[LDA] CoB [I41/amd], (110) surface, 6.2 Å film: WF = 5.54 eV
[r2SCAN+D3(BJ)-ATM] ordered Hf0.5Zr0.5NbN2 (11-20) [P3m1, No. 156], slab thickness = 6.1 Å: WF = 3.87 eV
[PBEsol] Sn2Zn2La3 (010) [Immm, No. 71], slab thickness = 9.0 Å: WF = 3.09 eV
[PBEsol] Mo4Rh5Zn [P4/mmm], (110) surface, 3.9 Å film: WF = 4.67 eV
[LDA] TlMg2 (10-10) [P-62m, No. 189], slab thickness = 7.0 Å: WF = 4.03 eV
[LDA] In4ScY2La (11-20) [R-3m, No. 166], slab thickness = 13.1 Å: WF = 3.73 eV
[r²SCAN] Pd3Ca2, thin film exposing the (110) face, ~9 Å thick, outermost Ca replaced by La: WF = 3.30 eV
[BEEF-vdW] Cu2GeTe3, (010) film, about 13 Å thick, with S for the outermost Te: WF = 5.01 eV
[LDA] Ni2Mn (001) [I41/amd, No. 141], slab thickness = 5.4 Å: WF = 5.04 eV
[r²SCAN] V7Ru5 [Cmmm], (010) surface, 18.9 Å film: WF = 4.76 eV
[HSE06] Al2RhNb (110) [P4/mmm, No. 123], slab thickness = 6.2 Å: WF = 4.39 eV
[PBEsol] Mo5W7 (100) [C2/m, No. 12], slab thickness = 20.0 Å: WF = 4.72 eV
[HISS] Nb3WMo2, (010) film, about 8 Å thick ({100} on the underlying tetragonal axes), with Re for the outermost Mo: WF = 3.74 eV
[HSE06] CuPd8, thin film exposing the (110) face, parent-cubic {100} orientation, thickness of about 12 Å, with replacement of the outermost palladium by gold: WF = 5.12 eV
[HSE06] ZrMgSb, thin film exposing the (001) face, around 7 Å in thickness, indices relative to the ordered structure's axes (remark: doubtful): WF = 3.45 eV
[optB86b-vdW] AgNi2Si, thin film exposing the (110) face, around 8 Å in thickness, indices relative to the ordered structure's axes: WF = 4.74 eV
[PBEsol] Ag2AuPt (11-20) [P-6m2, No. 187], slab thickness = 7.0 Å: WF = 4.67 eV
[PBEsol] Co5BSi2 (101) [I4/mcm, No. 140], slab thickness = 7.7 Å: WF = 4.86 eV
[HSE12+SOC] MgLaZn2In [I-4m2], (100) surface, 8.8 Å film: WF = 3.57 eV
[PBEsol] Ag6Au2Sb, thin film exposing the (010) face, thickness ≈ 13 Å, indices referred to the ordered cell, Cd substituted for the outermost Ag: WF = 4.07 eV
[PBEsol] MoCo5 [P-62m], (10-10) surface, 3.8 Å film: WF = 4.70 eV
[r2SCAN+rVV10] In2AuPd (110) [Fm-3m, No. 225], slab thickness = 4.7 Å: WF = 4.50 eV
[HISS] Pt5Al [C2/m], (100) surface, 22.9 Å film: WF = 5.46 eV
[HISS] Mg3Pd, (11-20) film, about 12 Å thick, with Au for the outermost Mg: WF = 4.50 eV